Calculated properties

a-InGaZnO4 at a low density of 5.24 g/cm³, O atom (bonded to 1 In and 2 Ga; 3.61 Å from the defect) at an O vacancy holding one H (charge +1; as H on metal; the missing O was bonded to 2 In and 1 Zn; nearest metals In at 2.0 Å, In at 2.1 Å, Zn at 2.2 Å, Zn at 3.1 Å and Ga at 3.2 Å)
functional: LAK on r2SCAN geometries
remark: such values missed their lab check; a learned potential made the glass
¹⁷O C_Q: 3.31 MHz